Ag₂Nb₄O₁₁ [Cc] by HSE06 hybrid DFT → static dielectric constant 135.7